Calculated properties

## amorphous SiO2 film surface with an areal OH density of 4.1/nm², reaction O-[C2H6ClSi]* + Ru(EtCp)2 → O-Ru(EtCp)* + [C2H6ClSi]EtCp (Ru(EtCp)2 = bis(ethylcyclopentadienyl)ruthenium) at a full inhibitor layer of dichlorodimethylsilane (bound by SiMe2Cl2 + H* → SiC2H6Cl* + HCl; 2.8 per nm²), surface cell area 1.45 nm², p = 10 Pa
transition-state theory on HSE06-D3(BJ)//r2SCAN+rVV10 results
remark: not checked against measurements; from a constrained structure, not a true saddle; one patch of a glass that a learned potential made; the slab has a lower form; with estimated vibrations
log10 of the rate constant of the reaction from the adsorbed state in s⁻¹ (250 °C): -39.0

## amorphous Si3N4 with 4.3 NH2 and 4.3 NH per nm², reaction N-H* + Ru(EtCp)2 → N-Ru(EtCp)* + EtCpH (Ru(EtCp)2 = bis(ethylcyclopentadienyl)ruthenium) at a full inhibitor layer of butyltrihydroxysilane (bound by Si(nBu)(OH)3 + NH2* → SiC4H11O3* + NH3; 3.4 per nm²), 1.16 nm² cell, gas at 10 Pa
transition-state theory on ωB97M-V//r2SCAN+rVV10 results
remark: not checked against measurements; from a constrained structure, not a true saddle; its edge-sharing tetrahedra may be unusually reactive; one patch of a glass that a learned potential made; the slab has a lower form; with estimated vibrations
log10 of the rate constant of the reaction from the adsorbed state in s⁻¹ (250 °C): -51.2

## clean Ru(0001), reaction HfCp2Cl2 → Hf(C5H5)2Cl* + Cl* (HfCp2Cl2 = dichlorobis(cyclopentadienyl)hafnium) at a full inhibitor layer of acetic acid (bound by AcOH → C2H3O2* + ½ H2; 7.6 per nm²), surface cell area 1.57 nm², p = 10 Pa
transition-state theory on rev-vdW-DF2//r2SCAN+rVV10 results
remark: not checked against measurements; a surface atom is drawn up, over an unknown barrier; an inhibitor lifts off the surface, over an unknown barrier; from a constrained structure, not a true saddle; includes a rearrangement of the surface; the inhibitors move aside, over an unknown barrier; with estimated vibrations
log10 of the rate constant of the reaction from the adsorbed state in s⁻¹ (250 °C): -27.6

## TiN (100), bare, reaction Mo(cht)(CO)3 → Mo(cht)(CO)2* + CO* (Mo(cht)(CO)3 = tricarbonyl(cycloheptatriene)molybdenum) at a full inhibitor layer of butylphosphonic acid (bound by BuPO3H2 → PC4H10O3* + ½ H2; 5.6 per nm²), less one molecule per cell,, surface cell area 1.78 nm², p = 10 Pa
transition-state theory on optB88-vdW//r2SCAN+rVV10 results
remark: not checked against measurements; a surface atom is drawn up, over an unknown barrier; from a constrained structure, not a true saddle; its electronic state is in doubt; with estimated vibrations
log10 of the rate constant of the reaction from the adsorbed state in s⁻¹ (250 °C): -70.3

## clean W(110), reaction [C2H3O2]* + Mo(PhEt)2 → [C2H3O2]Mo(PhEt)* + PhEt (Mo(PhEt)2 = bis(ethylbenzene)molybdenum) at a full inhibitor layer of acetic acid (bound by AcOH → C2H3O2* + ½ H2; 7.4 per nm²), less one molecule per cell,, surface cell area 1.48 nm², p = 10 Pa
transition-state theory on rev-vdW-DF2//r2SCAN+rVV10 results
remark: not checked against measurements; from a constrained structure, not a true saddle; the top may be a constrained point on the way into the layer; the true top may be higher; with estimated vibrations
log10 of the rate constant of the reaction from the adsorbed state in s⁻¹ (250 °C): -19.5

## amorphous Al2O3 film surface with an areal OH density of 7.2/nm², reaction Hf(NEtMe)4 → Hf(NEtMe)3* + NEtMe* (Hf(NEtMe)4 = tetrakis(ethylmethylamido)hafnium), surface cell area 2.22 nm², p = 10 Pa
transition-state theory on ωB97M-V//r2SCAN+rVV10 results
remark: r2SCAN+rVV10 missed its lab check on sticking probabilities; includes a surface proton's move; one patch of a glass that a learned potential made; the slab has a lower form; with estimated vibrations
log10 of the rate constant of the reaction from the adsorbed state in s⁻¹ (250 °C): 3.6

## amorphous HfO2 film surface with an areal OH density of 6.7/nm², reaction [C2H3O2]* + Hf(MeCp)2Me2 → Me* + [C2H3O2]Hf(MeCp)2Me* (Hf(MeCp)2Me2 = dimethylbis(methylcyclopentadienyl)hafnium) at a full inhibitor layer of acetic acid (bound by AcOH + OH* → C2H3O2* + H2O; 6.7 per nm²), less one molecule per cell,, surface cell area 1.19 nm², p = 10 Pa
transition-state theory on HSE06-D3(BJ)//r2SCAN+rVV10 results
remark: not checked against measurements; one patch of a glass that a learned potential made; with estimated vibrations
log10 of the rate constant of the reaction from the adsorbed state in s⁻¹ (250 °C): -4.2

## H-capped silicon (100)-(2×1) surface, one H on each atom of the dimers, reaction Si-H* + Mo(C6H6)2 → Si-Mo(C6H6)(C6H6·H)*, surface cell area 1.18 nm², p = 10 Pa
transition-state theory on rev-vdW-DF2//r2SCAN+rVV10 results
remark: this method missed its lab check on sticking probabilities; a lower path may exist; with estimated vibrations
log10 of the rate constant of the reaction from the adsorbed state in s⁻¹ (250 °C): -6.3